formula & symmetry & system & method & remark & result \\
\hline
C⁺ + OH + 2e⁻ product channel in the electron ionization of gas-phase C(OH) & - & - & B2GP-PLYP-D3(BJ)//ωB97X-D3(BJ) & not checked against measurements & thermochemical threshold energy at 0 K 16.77 eV \\
α-Al2O3 & R-3c & Si on Al's site next to interstitial H, in its lowest form at each charge & r2SCAN & the pair may not be bound; not checked against measurements & transition level above valence band (+2/0) 4.18 eV; pressure coefficient of the transition level's height above the valence band (+2/0) 15 meV/GPa; pressure coefficient of the transition level's depth below the conduction band (+2/0) 34 meV/GPa \\
SiO2 on (110) silicon (model 2) & - & Si dangling bond (backed by three Si, a centre of the Pb family) (charge -1; 0.9 Å into the Si from the interface; nearest its centre are Si at 0.0 Å, Si at 2.4 Å and Si at 2.4 Å) in a stack & PBEsol on HSE06 geometries & atoms' shifts narrowly missed their lab check; one small model of the interface & initial-state Si 2p binding-energy shift caused by the defect (one atom 0.0 Å from the defect's centre) -1.05 eV; initial-state Si 2p binding-energy shift caused by the defect (mean over 2 atoms 2.4 Å from the defect's centre, the lower in value of 2 sorts there) -0.52 eV; initial-state Si 2p binding-energy shift caused by the defect (one atom 2.4 Å from the defect's centre, the higher in value of 2 sorts there) -0.43 eV; initial-state O 1s binding-energy shift caused by the defect (one atom 3.4 Å from the defect's centre, the lower in value of 2 sorts there) -0.45 eV; initial-state O 1s binding-energy shift caused by the defect (one atom 3.4 Å from the defect's centre, the higher in value of 2 sorts there) -0.34 eV; initial-state O 1s binding-energy shift caused by the defect (one atom 3.5 Å from the defect's centre, the lower in value of 2 sorts there) -0.44 eV \\
SiH3SiH2 adsorbed on Mo/Si-terminated tetragonal MoSi2(110) & - & - & rev-vdW-DF2 & this method missed its lab check; an adsorbate has partly split & formation energy (against SiH4(g) and H2(g)) -2.11 eV \\
loss of one H atom from adsorbed AlH(CH3)2 to the Al/Rh-terminated RhAl(110) surface, leaving Al(CH3)2* and H* & - & - & harmonic transition-state theory on rev-vdW-DF2 & this method missed its lab check on barriers; a bond is so stretched that an adsorbate may be little more than its pieces & log10 of the forward rate constant in s⁻¹ (200 °C) 12.3; log10 of the forward rate constant in s⁻¹ (300 °C) 12.4; log10 of the forward rate constant in s⁻¹ (400 °C) 12.4 \\
gas-phase dissociation SnH2(OMe)2 → SnH(OMe)2 + H & - & - & CCSD(T)//ωB97X-D3(BJ) & not checked against measurements & bond dissociation energy at 0 K 3.13 eV \\
dimerized Si(100) (2×1) with a monolayer of Cl, one on each dimer atom & - & surface Cl atom (bonded to Al of the adsorbate; 2.8 Å above the adsorbate-free surface's top heavy atom) beside reacted AlEt3 (split into C4H10AlCl (with Cl from the slab, with no bond to the surface) and C2H5 (on Si)), surface coverage 0.85 nm⁻² & r2SCAN ΔSCF on r2SCAN+rVV10 geometries & its lab check passed, but had no case like this; other products may be lower & core-level Cl 2p3/2 binding energy (from the vacuum level of the adsorbate-free surface, calibrated to one measured line) 203.96 eV \\
hydroxylated monoclinic ZrO2(-111), with 4.5 bridging OH per nm² & - & reaction O-H* + Hf(NMe2)4 → O-Hf(NMe2)3* + HNMe2 (Hf(NMe2)4 = tetrakis(dimethylamido)hafnium), 1.33 nm² cell & rev-vdW-DF2//r2SCAN+rVV10 & r2SCAN+rVV10 missed its lab check on barriers; includes a rearrangement of the surface & activation barrier (from the adsorbed state) 0.47 eV \\
melt-quenched amorphous InGaZnO4 (quench rate 3 K/ps) & - & mean spectrum of 8 random O atoms, defect-free, melt-quenched sample 3, broadened by 1 eV, energy scale aligned to the experimental peak of ZnO & LAK with a full core hole on r2SCAN geometries & not checked against measurements; a learned potential made the glass & peak cross-section of the O K-edge absorption (the only peak) 0.99 Mb \\
HfAl & Cmcm & jump of one matrix hafnium atom into an adjacent vacant hafnium site, jump vector (1, 0, 0) in fractional coordinates, jump length 3.25 Å & RPBE & not checked against measurements & energy barrier 2.31 eV \\
amorphous HfO2 surface with an OH density of 6.7 nm⁻² & - & 2,2,6,6-tetramethyl-3,5-heptanedione (enol) adsorbed, 2.39 nm² supercell & transition-state theory on ωB97M-V//r2SCAN+rVV10 & not checked against measurements; one patch of a glass that a learned potential made & Arrhenius activation energy of molecular desorption (250 °C) 1.69 eV; log10 of the rate constant of molecular desorption in s⁻¹ (150 °C) -1.2; log10 of the rate constant of molecular desorption in s⁻¹ (250 °C) 2.6; log10 of the rate constant of molecular desorption in s⁻¹ (350 °C) 5.2; log10 of the rate constant of molecular desorption in s⁻¹ (450 °C) 7.1 \\
gaseous Fe(C4H6)(CO) & - & name: (butadiene)(carbonyl)iron & ωB97M-V//ωB97X-D3(BJ) & - & C 2p share of the extra electron's orbital in the relaxed anion 65 %; Fe 4s share of the extra electron's orbital in the relaxed anion 16 %; Fe 3d share of the extra electron's orbital in the relaxed anion 9 %; share of the extra electron's orbital in the relaxed anion that lies outside the free atoms' occupied shells 5 %; root-mean-square radius of the extra electron's orbital in the relaxed anion 2.1 Å \\
gaseous Ru(Me-amd)⁻ & - & quintet, anion of: (N,N'-dimethylacetamidinato)ruthenium & ωB97X-D3(BJ) & - & shortest Ru-N distance (center to ligand) 2.267 Å; longest Ru-N distance (center to ligand) 2.272 Å; N-Ru-N angle 59 degrees \\
yttrium interstitial in hydrogenated SiCN glass, 39 at.% hydrogen & - & net charge +1, mean of the cells & r2SCAN & the glass is a bond-switching model & Bader charge of Y (at the transition state of migration) 1.89 e; net spin moment (at the transition state of migration) 0 μB; distance from Y to its nearest atom (at the transition state of migration) 1.99 Å; strain energy of the glass (at the transition state of migration) 5.15 eV \\
Si-Ge bond breaking by HF2⁻(aq) in SiGe modeled as a SiH(GeH3)F-GeH3 cluster & - & explicit solvation by 3 further H2O, 1 mol dm⁻³ etchant, by an associative mechanism & r2SCAN-D4/SMD//B3LYP-D4 & this method missed its lab check & Gibbs energy of the product complex relative to the separated reactants (25 °C) -87.2 kJ/mol \\
gas-phase dissociative electron attachment e⁻ + InMe(CF3) → InMe⁻ + CF3 & - & - & B2GP-PLYP-D3(BJ)//ωB97X-D3(BJ) & not checked against measurements & thermochemical threshold energy at 0 K 0.99 eV \\
hydroxylated hexagonal La2O3(0001) (rearranged, surface OH) with 1.7 HF/nm² adsorbed & - & 1.20 nm² surface cell & r2SCAN+rVV10 & a rebuilt layer, which a real surface needn't reach; from a provisional projection & mean ICOHP of the intact back bonds to O before the modification (surface La bonded to 1 F of the added atoms) -3.35 eV; mean ICOHP of the intact back bonds to O after the modification (surface La bonded to 1 F of the added atoms) -3.15 eV \\
a-HfO2 between two TiN(001) contacts (5.2 extra O/nm²) & - & Hf atom (bonded to 7 O at 2.06 to 2.34 Å and 1 N at 2.75 Å; bonded to the added N; 3.4 Å into the amorphous HfO2 from the electrode's outer plane) at N on O's site (2.1 Å into the amorphous HfO2 from the electrode's outer plane) in a stack & r2SCAN & one small model of the interface; the stack has a lower, rebuilt form & Bader charge of Hf (ground state) 2.74 e; gain of electrons on the atom with a core hole (in the bands within about 1 eV of the Fermi level) 0.26 \\
elementary step SiH2* + * → SiH* + H* on W(110) & - & - & optB88-vdW//rev-vdW-DF2 & the same calculation in rev-vdW-DF2 missed its lab check & activation barrier from the adsorbed reactant 0.04 eV \\
the gas-phase dissociation AlMeEt⁺ → AlEt⁺ + CH3 & - & - & ωB97M-V//ωB97X-D3(BJ) & not checked against measurements & dissociation energy at 0 K 3.29 eV \\
pristine (100) surface of TiN & - & bis(cyclopentadienyl)dihydridomolybdenum adsorbed on a full inhibitor layer of acetylacetone (enol) (bound by Hacac → C5H7O2* + ½ H2; 3.4 per nm²), less one molecule per cell,, 1.78 nm² supercell, gas pressure 10 Pa & transition-state theory on rev-vdW-DF2//r2SCAN+rVV10 & not checked against measurements; with estimated vibrations & log10 of the equilibrium fractional coverage by the intact molecule, ignoring reactions (250 °C) -9.7 \\
CoCl2(10-14) & - & reaction Co(hfac)2* → Co vacancy + Co(hfac)2(g) at a top Co atom (originally bonded to 5 Cl), 1.49 nm² surface cell & rev-vdW-DF2//r2SCAN+rVV10 & not checked against measurements; another spin state is close in energy; crowded by its periodic images & desorption energy of the etch product 0.85 eV \\
the reaction CH3CH2CH2CH2* → CH3CH2CH2CH* + H* on Al-terminated γ-TiAl(110) & - & - & rev-vdW-DF2 & not checked against measurements & reaction energy (each species adsorbed separately) -0.55 eV \\
polar orthorhombic (Pca21) HfO2 with Gd on 6.25% of the cation sites and Nb on 6.25% of the cation sites & - & zero stress, single Hf28Gd2Nb2O64 SQS, lowest-energy unconstrained switching path found, 32 f.u. reversed & r2SCAN & not checked against measurements; its saddle is one of uniform reversal & switching barrier 52.1 meV per formula unit \\
reaction [VO(H2O)5]²⁺ ⇌ [VO(OH)(H2O)4]⁺ + H⁺ in aqueous solution & - & - & ωB97M-V/SMD//B3LYP-D4 with 12 explicit outer waters & this method missed its lab check; the method's mean absolute error on like measurements is 1.6 log units; a structure keeps a stray imaginary mode & pKa at 25 °C 3.4; standard Gibbs energy of reaction at 25 °C 19.3 kJ/mol \\
the gas-phase dissociative electron attachment e⁻ + Rh(C2H4)(CO) → Rh(CO)⁻ + C2H4 & - & - & CCSD(T)//ωB97X-D3(BJ) & not checked against measurements & thermochemical threshold energy at 0 K -0.11 eV \\
amorphous InGaZnO_x (In/Ga/Zn molar ratio 5/1/3) & - & In atom (with a share of the trapped electrons; neighbours O at 2.06, 2.13 and 2.20 Å; nearest metal Zn at 2.56 Å; 2.83 Å from the defect) at interstitial H (charge -1; as a hydroxyl; nearest metals Zn at 2.7 Å, In at 2.8 Å, In at 2.8 Å, In at 2.8 Å and Zn at 2.9 Å) & r2SCAN & such values missed their lab check, which had only other elements; a learned potential made the glass; it may ionize in a larger cell; metals trap two of the electrons, and in HSE06 such forms are almost never as stable as charge +1; includes a lasting rearrangement of the glass & quadrupole coupling C_Q of ¹¹⁵In -422 MHz; field-gradient asymmetry η 0.55 \\
amorphous InGaZnO_x (In/Ga/Zn molar ratio 2/3/1) & - & In atom (bonded to 5 O; 2.86 Å from the defect) at interstitial H (charge +1; as a hydroxyl; nearest metals In at 2.7 Å, In at 2.8 Å, In at 2.9 Å, In at 2.9 Å and In at 3.0 Å) & HSE06 on r2SCAN geometries & such values missed their lab check, which had only other elements; a learned potential made the glass & quadrupole coupling C_Q of ¹¹⁵In 336 MHz \\
gas-phase dissociation GeMe3Br → GeMe3 + Br & - & - & ωB97M-V//ωB97X-D3(BJ) & not checked against measurements & bond dissociation energy at 0 K 3.82 eV \\
the reaction Al(CH3)3I* + TiI3* → Al(CH3)2I* + Ti(CH3)I3* on Al-terminated Al3Ti(110) & - & - & rev-vdW-DF2 & this method missed its lab check; only an estimate, as no saddle converged & activation barrier from the separately adsorbed reactants 0.49 eV \\
amorphous InGaZnO_x (In/Ga/Zn molar ratio 2/2/1) & - & Ga atom (bonded to 4 O; 3.45 Å from the defect) at interstitial H (charge -1; as a hydroxyl; nearest metals In at 2.6 Å, In at 2.6 Å, In at 2.8 Å, Zn at 3.1 Å and In at 3.2 Å) & LAK on r2SCAN geometries & such values missed their lab check; a learned potential made the glass; metals trap two of the electrons, and in HSE06 such forms are almost never as stable as charge +1; includes a lasting rearrangement of the glass & quadrupole coupling C_Q of ⁷¹Ga -13.3 MHz \\
amorphous SiO2 with 1.4 × 10¹⁴ free OH groups/cm² & - & etch step (*O)3Si(OH) + HCl(g) → (*O)3SiCl + H2O(g) (HCl replacing OH), Si center with Si-O distances of 1.62, 1.63, 1.65 and 1.66 Å before reaction, 1.62 Å bond cleaved, 1.45 nm² simulation cell & HSE06-D3(BJ)//r2SCAN+rVV10 with a CCSD(T) cluster correction & not checked against measurements; one patch of a glass that a learned potential made; one site of one small amorphous model; the surface is metastable, as it has a lower form & adsorption energy before reaction (negative if bound) -0.35 eV; reaction energy (from the separated reactants to the separated products) 0.15 eV; reaction energy (from the separated reactants to the adsorbed products, before desorption) 0.13 eV; desorption energy of the gaseous product 0.02 eV \\